Crystal	Symmetry	Method	Result
SrBrCl	Pnma, #62	r2SCAN+rVV10	net spin moment 0.00 μB per atom
Ti3Re2Ga	P4/mmm, #123	r²SCAN	E_f -0.55 eV atom⁻¹
Li3Rh2Sn3	R3m	r²SCAN	calculated density 7.38 g/cc; decomposition energy (negative if stable) 20 meV/atom; density of states at the Fermi level 0.35 per eV per atom
Na2ZnGeO4	Pc, #7	HSE06	calculated smallest valence-to-conduction band separation at the same k-point 4.62 eV; calculated band gap in the presence of spin-orbit coupling 4.56 eV